DFT results

r²SCAN run on N on O's site near the interface of amorphous HfO2 on amorphous InGaZn4O7, 6.5 Å into the amorphous InGaZn4O7 from interface 2, at a site bonded to 1 Ga + 1 In + 2 Zn, Fermi level at the VBM of amorphous InGaZn4O7, against N2 molecules and O2 molecules (remark: one site in one model; includes a wider rearrangement of the stack; not converged with the cell's size; not checked against measurements) finished: E_f (q = +2) = 3.08 eV, E_f (q = +1) = 4.38 eV
RPBE//rev-vdW-DF2 run on Hf(MeCp)2(NH2) adsorbed on Hf/N-terminated HfN(100) (remark: the same calculation in rev-vdW-DF2 missed its lab check) finished: formation energy (reference phases: Hf(s), CH4(g), NH3(g), H2(g)) = 12.65 eV
HSE06 run on a Si vacancy near the interface of SiO2 on the polar faces of 4H-SiC (model 4), 1.3 Å into the 4H-SiC from interface 2, the C face, (000-1), of 4H-SiC against SiO2, at a site bonded to 4 C, Fermi level at the VBM of 4H-SiC, against Si (remark: one site in one model; not checked against measurements) finished: E_f (q = -3) = 14.17 eV, E_f (q = -4) = 18.64 eV
r2SCAN+rVV10//rev-vdW-DF2 run on NH2NH adsorbed on Ir(211) precovered with 1.6 hfac per nm², 1.82 nm² cell, hfac: hexafluoroacetylacetonate (remark: the same calculation in rev-vdW-DF2 missed its lab check on clean surfaces) finished: ΔEf [NH3(g)/H2(g) reference] = -0.09 eV